First-principles data

When C on the O site in ferroelectric orthorhombic hafnia (O site with Hf coordination number 4 and average bond distance 2.18 Å, supercell moment 1 μB for charge +3, 0 μB for charge +2) is calculated with DFT-HSE06 (remark: it has rearranged away from the named sites), the ε(3+/2+) − E<sub>v</sub> is 2.92 eV and the E<sub>c</sub> − ε(3+/2+) is 3.17 eV.
When Au on the Ge site in argutite (germania) (overall spin moment 0 μB when the defect charge is +1, 1 μB when it is 0, metastable arrangement when it is 0) is calculated with DFT-r2SCAN (remark: this method missed its lab check), the ε(+/0) − E<sub>v</sub> is 1.26 eV and the E<sub>c</sub> − ε(+/0) is 1.25 eV.
We ran DD-r2SCAN on S on O's site in HfZrO4 [Pc] (on the O site with 2 Hf + 2 Zr neighbours at a mean 2.19 Å, net spin 1 μB at charge +5 and 0 μB at charge +4, in a metastable form at charge +5) (remark: it has rearranged away from the named sites; one charge is never the lowest (negative U); an unsure charge correction; a lower structure may be missing; the host itself traps this carrier about as well) and found that its ε(5+/4+) − E<sub>v</sub> is 0.47 eV and its E<sub>c</sub> − ε(5+/4+) is 5.86 eV.
We ran r2SCAN with HSE06 band edges on Rh on the Ti site in PZT 50/50 (Pb<sub>2</sub>ZrTiO<sub>6</sub>) [R3m] (remark: less sure for a partly filled d or f shell; the host's gap is unsure) and found that its ε(2+/+) − E<sub>v</sub> is 0.64 eV, its E<sub>c</sub> − ε(2+/+) is 3.24 eV, its ε(+/0) − E<sub>v</sub> is 0.94 eV, its E<sub>c</sub> − ε(+/0) is 2.94 eV, its ε(0/-) − E<sub>v</sub> is 1.25 eV and its E<sub>c</sub> − ε(0/-) is 2.62 eV.
When Li on the Si site in zircon (ZrSiO<sub>4</sub>) is calculated with r2SCAN with HSE06 band edges (remark: the host's gap may be too narrow; the carriers probably lie mostly on the host's atoms), the ε(2+/+) − E<sub>v</sub> is 1.27 eV, the E<sub>c</sub> − ε(2+/+) is 5.17 eV, the ε(+/0) − E<sub>v</sub> is 1.81 eV and the E<sub>c</sub> − ε(+/0) is 4.64 eV.
We ran DFT-r2SCAN on the Au–Fe complex (Au<sub>Si</sub>–Fe<sub>i</sub>) in diamond cubic silicon [Fd-3m] (most stable geometry for each charge state) (remark: the spin is unsure) and found that its ε(+/0) − E<sub>v</sub> is 0.26 eV, its shift per unit pressure of the (+1/0) defect level measured from the valence band edge, E<sub>T</sub> − E<sub>V</sub> is 1 meV/GPa and its pressure dependence of the (+1/0) level depth below E<sub>C</sub>, d(E<sub>C</sub> − E<sub>T</sub>)/dP is -18 meV/GPa.
We ran HISS on C on O's site next to F on O's site in α-quartz SiO2 [P3221] (net spin 1 μB at charge +2 and 0 μB at charge +1, in a metastable form at charge +1) (remark: one charge is never the lowest (negative U); a lower electronic state was found; the pair isn't bound at some charges; this method missed its lab check) and found that its ε(2+/+) − E<sub>v</sub> is 3.41 eV and its E<sub>c</sub> − ε(2+/+) is 5.57 eV.
When Au on the Al site in sapphire (aluminum oxide) (total magnetic moment 0 μB for q = +2 and 1 μB for q = +1) is calculated with DFT-r2SCAN (remark: this method missed its lab check), the ε(2+/+) − E<sub>v</sub> is 1.19 eV and the E<sub>c</sub> − ε(2+/+) is 5.96 eV.
When the Ga–N complex (Ga<sub>Al</sub>–N<sub>i</sub>) in wurtzite aluminum nitride (most stable geometry for each charge state) is calculated with DFT-r2SCAN (remark: one charge would lose its carrier to a band; not checked against measurements), the ε(3+/2+) − E<sub>v</sub> is -0.35 eV, the shift per unit pressure of the (+3/+2) defect level measured from the valence band edge, E<sub>T</sub> − E<sub>V</sub> is -13 meV/GPa and the pressure dependence of the (+3/+2) level depth below E<sub>C</sub>, d(E<sub>C</sub> − E<sub>T</sub>)/dP is 56 meV/GPa.
We ran DD-r2SCAN on the As–vacancy complex (As<sub>B</sub>–V<sub>B</sub>) in cubic boron arsenide [F-43m] (most stable geometry for each charge state) (remark: not checked against measurements) and found that its ε(0/-) − E<sub>v</sub> is 0.76 eV, its shift per unit pressure of the (0/-1) defect level measured from the valence band edge, E<sub>T</sub> − E<sub>V</sub> is -2 meV/GPa and its pressure dependence of the (0/-1) level depth below E<sub>C</sub>, d(E<sub>C</sub> − E<sub>T</sub>)/dP is -4 meV/GPa.
When Si on the S site in ordered GeSe<sub>0.25</sub>S<sub>0.75</sub> [P-1] (ordered alloy, Wyckoff position 2i, coordinated by 3 Ge at an average distance of 2.44 Å) is calculated with G₀W₀@r2SCAN + r2SCAN+rVV10 relaxation energies (remark: a charge may not be stable; not converged with the cell's size; not checked against measurements), the ε(4+/2+) − E<sub>v</sub> is 0.08 eV.
When the Mg–vacancy complex (Mg<sub>B</sub>–V<sub>N</sub>) in zinc-blende boron nitride (most stable geometry for each charge state) is calculated with DD-r2SCAN (remark: not checked against measurements), the ε(+/0) − E<sub>v</sub> is 1.45 eV, the shift per unit pressure of the (+1/0) defect level measured from the valence band edge, E<sub>T</sub> − E<sub>V</sub> is -12 meV/GPa and the pressure dependence of the (+1/0) level depth below E<sub>C</sub>, d(E<sub>C</sub> − E<sub>T</sub>)/dP is 15 meV/GPa.
We ran DFT-HSE06 on Y on the Si site in β-silicon nitride (remark: the carriers may be the host's own; a charge may not be stable; the host's gap may be too narrow; not checked against measurements) and found that its ε(-/3-) − E<sub>v</sub> is 5.63 eV and its E<sub>c</sub> − ε(-/3-) is 0.14 eV.
When the As–Li complex (As<sub>N</sub>–Li<sub>Ga</sub>) in α-gallium(III) nitride (most stable geometry for each charge state) is calculated with DFT-r2SCAN (remark: not checked against measurements), the ε(-/2-) − E<sub>v</sub> is 1.70 eV, the shift per unit pressure of the (-1/-2) defect level measured from the valence band edge, E<sub>T</sub> − E<sub>V</sub> is 13 meV/GPa and the pressure dependence of the (-1/-2) level depth below E<sub>C</sub>, d(E<sub>C</sub> − E<sub>T</sub>)/dP is 23 meV/GPa.
We ran DFT-HSE06 on the In–vacancy complex (In<sub>Ga</sub>–V<sub>O</sub>) in β-gallium(III) oxide (most stable geometry for each charge state) (remark: the pair may not be bound; its two charges lie on unlike sites or axes; not checked against measurements) and found that its ε(2+/0) − E<sub>v</sub> is 2.61 eV, its shift per unit pressure of the (+2/0) defect level measured from the valence band edge, E<sub>T</sub> − E<sub>V</sub> is -27 meV/GPa and its pressure dependence of the (+2/0) level depth below E<sub>C</sub>, d(E<sub>C</sub> − E<sub>T</sub>)/dP is 74 meV/GPa.
When As at an interstitial site in ordered Mg<sub>0.5</sub>Zn<sub>0.5</sub>Se [P-4m2] (alloy with ordered site occupancies) is calculated with r2SCAN+rVV10 with HSE06 band edges (remark: a lower state may be missing; the guest may have taken a host atom's site; an unsure finite-size correction; a charge may not be stable; the host's gap may be too narrow), the ε(3+/2+) − E<sub>v</sub> is 0.48 eV and the E<sub>c</sub> − ε(3+/2+) is 2.47 eV.
We ran r2SCAN+rVV10+SOC on Co on Zr's site in free-standing monolayer 1T-ZrSe2 (remark: such values missed their lab check) and found that its ε(-/2-) − E<sub>v</sub> is 0.75 eV, its E<sub>c</sub> − ε(-/2-) is -0.06 eV and its (-1/-2) charge transition level relative to the vacuum level is -5.08 eV.
We ran DFT-HSE06 on Ga on the Si site paired with vanadium on the Si site in 4H-silicon carbide (most stable geometry for each charge state) (remark: not checked against measurements) and found that its ε(0/-) − E<sub>v</sub> is 1.56 eV, its shift per unit pressure of the (0/-1) defect level measured from the valence band edge, E<sub>T</sub> − E<sub>V</sub> is 14 meV/GPa and its pressure dependence of the (0/-1) level depth below E<sub>C</sub>, d(E<sub>C</sub> − E<sub>T</sub>)/dP is -11 meV/GPa.
When interstitial Pt in zinc-blende GaAs [F-43m] (in its lowest form at each charge) is calculated with DFT-r2SCAN, the ε(+/0) − E<sub>v</sub> is 0.10 eV, the shift per unit pressure of the (+1/0) defect level measured from the valence band edge, E<sub>T</sub> − E<sub>V</sub> is -22 meV/GPa and the pressure dependence of the (+1/0) level depth below E<sub>C</sub>, d(E<sub>C</sub> − E<sub>T</sub>)/dP is 132 meV/GPa.
We ran DFT-r2SCAN on the Ga–Ta complex (Ga<sub>Zr</sub>–Ta<sub>Zr</sub>) in monoclinic zirconium dioxide [P2<sub>1</sub>/c] (most stable geometry for each charge state) (remark: its two charges lie on unlike sites or axes; not checked against measurements) and found that its ε(0/-) − E<sub>v</sub> is 4.08 eV, its shift per unit pressure of the (0/-1) defect level measured from the valence band edge, E<sub>T</sub> − E<sub>V</sub> is 16 meV/GPa and its pressure dependence of the (0/-1) level depth below E<sub>C</sub>, d(E<sub>C</sub> − E<sub>T</sub>)/dP is -15 meV/GPa.
When Er on the Sn site in rutile stannic oxide [P4<sub>2</sub>/mnm] is calculated with DD-RSH-CAM (remark: the carriers may be the host's own; a charge may not be stable; the host's gap may be too wide; this method missed its lab check; 4f levels left out), the ε(+/0) − E<sub>v</sub> is 1.47 eV and the E<sub>c</sub> − ε(+/0) is 2.67 eV.
We ran r2SCAN with HSE06 band edges on Ir on the Cu site in cuprite copper(I) oxide (remark: spin-orbit coupling matters here, and is left out; less sure for a partly filled d or f shell; a charge may not be stable) and found that its ε(-/2-) − E<sub>v</sub> is 1.91 eV and its E<sub>c</sub> − ε(-/2-) is 0.12 eV.
We ran DD-r2SCAN on the Hf–vacancy complex (Hf<sub>Al</sub>–V<sub>O</sub>) in rhombohedral perovskite LAO (most stable geometry for each charge state) (remark: not checked against measurements) and found that its ε(+/0) − E<sub>v</sub> is 5.51 eV.
When interstitial Cu in cubic La2O3 [Ia-3] is calculated with r2SCAN with HSE06 band edges (remark: a lower state may be missing; less sure for a partly filled d or f shell; r2SCAN misplaces the host's 4f levels; the carriers may be the host's own; the host's gap may be too narrow), the ε(3+/2+) − E<sub>v</sub> is 0.64 eV, the E<sub>c</sub> − ε(3+/2+) is 4.28 eV, the ε(2+/+) − E<sub>v</sub> is 1.11 eV, the E<sub>c</sub> − ε(2+/+) is 3.81 eV, the ε(+/-) − E<sub>v</sub> is 4.18 eV and the E<sub>c</sub> − ε(+/-) is 0.75 eV.
We ran DFT-HSE06 on Br on O's site in rhombohedral YOF [R-3m] (remark: the carriers may be the host's own; the host's gap may be too narrow; this method missed its lab check) and found that its ε(+/0) − E<sub>v</sub> is 5.57 eV and its E<sub>c</sub> − ε(+/0) is 1.07 eV.
When an extra Zr atom in hydrogenated amorphous silicon nitride (SiN:H) with 20% H (mean over cells' lowest sites) is calculated with r2SCAN+rVV10 on r2SCAN geometries (remark: not checked against measurements; the glass is a bond-switching model), the ε(4+/2+) − E<sub>v</sub> is 0.15 eV.
When Bi on Sc's site in cubic Sc2O3 [Ia-3] (on the 8a site with 6 O neighbours at a mean 2.12 Å) is calculated with DD-RSH-CAM (remark: spin-orbit coupling matters here, and is left out; the host's gap may be too wide), the ε(2+/0) − E<sub>v</sub> is 2.99 eV, the E<sub>c</sub> − ε(2+/0) is 4.29 eV, the ε(0/2-) − E<sub>v</sub> is 5.84 eV and the E<sub>c</sub> − ε(0/2-) is 1.44 eV.
When an extra Ir atom in amorphous La2O3 (mean over cells' lowest sites) is calculated with DFT-r2SCAN (remark: not checked against measurements; a learned potential made the glass), the ε(3+/2+) − E<sub>v</sub> is 1.30 eV and the ε(2+/+) − E<sub>v</sub> is 1.78 eV.
We ran DFT-HSE06 on Fe on Ta's site in Aurivillius-phase SrBi2Ta2O9 [Cmc21] (remark: may be too deep; less sure for a partly filled d or f shell; the host's gap is unsure; this method missed its lab check) and found that its ε(2+/-) − E<sub>v</sub> is 0.96 eV, its E<sub>c</sub> − ε(2+/-) is 2.80 eV, its ε(-/2-) − E<sub>v</sub> is 0.97 eV, its E<sub>c</sub> − ε(-/2-) is 2.79 eV, its ε(2-/3-) − E<sub>v</sub> is 3.30 eV and its E<sub>c</sub> − ε(2-/3-) is 0.45 eV.
We ran DFT-HSE06 on an adatom of Ti on free-standing monolayer MoS2 (2H) under 2% biaxial compression (remark: the same atoms are lower as another defect; a charge is only barely stable; such values missed their lab check) and found that its ε(0/-) − E<sub>v</sub> is 2.49 eV, its E<sub>c</sub> − ε(0/-) is 0.01 eV and its (0/-1) charge transition level relative to the vacuum level is -3.79 eV.